[DFT-r2SCAN] Mn2AlO6 (P42/mnm), (210) surface: surface formation energy = 1.10 J m-2
[r2SCAN+rVV10] RbY3Hf2O9 (P21/m): magnetization M = 0.00 μ_B/atom
[r2SCAN+rVV10] bcc elemental potassium (110) surface: WF = 2.43 eV [experiment: work function = 2.39 eV (single crystal, (110) face)]
[r2SCAN+rVV10] B4ON3F (Pnma): cell volume per atom = 9.3 Å³ per atom
[DFT (LDA)] Pt3 Ru1 (R3̄m, No. 166): crystallographic density Dx = 19.87 g/cm3, energy relative to competing phases = 31 meV per atom, density of states at the Fermi level = 1.38 per eV per atom
[r2SCAN0] Ba26 N1 O26 Tm1 (Fm3̄m, No. 225) (remark: 4f moments left out): magnetization M = 0.00 μ_B/atom
[DFT-r2SCAN] In1 K1 Se5 Zn3 (P2₁2₁2₁, No. 19): compression modulus = 43 GPa
[DFT-HSE06] Al3 F11 H4 Rb6 (P4/mmm, No. 123): calculated E_gap = 3.89 eV
[r2SCAN+rVV10] orthorhombic dicalcium stannide: crystallographic density Dx = 3.51 g/cm3, energy relative to competing phases = -65 meV per atom, cohesion energy = 3.40 eV atom⁻¹ [experiment: density = 3.47 g/cm³ (single crystal, 273 K)]
[DFT-r2SCAN] CuReO4 (P2/c): crystallographic density Dx = 7.97 g/cm3, energy relative to competing phases = -3 meV per atom, cohesion energy = 5.24 eV atom⁻¹ [experiment: CuReO4 (phase not stated): density = 5.7 g/cm³]
[DFT-r2SCAN] RbTi5O8 (C2/m) (remark: the magnetic order is undecided): magnetization M = 0.07 μ_B/atom
[DFT-r2SCAN] Gd15Ti9O40 (Pm): cell volume per atom = 13.7 Å³ per atom
[r2SCAN+rVV10] Cs1 Ir3 Pd6 Te18 (P3̄1m, No. 162): cell volume per atom = 26.1 Å³ per atom
[r2SCAN+rVV10] rhombohedral dibismuth triselenide: crystallographic density Dx = 7.48 g/cm3, energy relative to competing phases = -72 meV per atom, cohesion energy = 3.08 eV atom⁻¹ [experiment: density = 7500 kg/m³, cohesive energy = 2.62 eV per atom (heats of formation)]
[r2SCAN+rVV10] Ba1 K4 S12 Y6 (C2/m, No. 12): formation enthalpy = -2.26 eV atom⁻¹
[r2SCAN+rVV10] Ba2 Bi3 La2 (R3̄m, No. 166) (remark: the magnetic order is undecided): maximum local magnetic moment = 0.06 μB, spontaneous magnetization = 0.04 T
[DFT-r2SCAN] As1 Mg3 O16 S3 Y1 (P4̄m2, No. 115): crystallographic density Dx = 3.70 g/cm3, cohesion energy = 4.94 eV atom⁻¹
[DFT-r2SCAN] Bi14SnTcAs8S12 (P3m1): formation enthalpy = -0.18 eV atom⁻¹
[DFT-HSE06] rutile PdF2 (P42/mnm): calculated E_gap = 3.20 eV
[r2SCAN+U] Fe2 O10 Se3 (C2/c, No. 15): cell volume per atom = 14.5 Å³ per atom
[DFT-r2SCAN] Zr3C2As2 (P63/mmc): formation enthalpy = -0.81 eV atom⁻¹
[DFT-r2SCAN] Au2 Hg2 In1 Pd11 Sb2 (Cmmm, No. 65): cell volume per atom = 16.7 Å³ per atom
[HSEsol] Ge1 S24 Sc24 Te11 (Pmmm, No. 47): calculated E_gap = 0.55 eV
[HSE06+D3] Bi4 Cu1 Dy2 Mg2 Ni1 (R3m, No. 160) (remark: 4f levels left out): calculated E_gap = 0.00 eV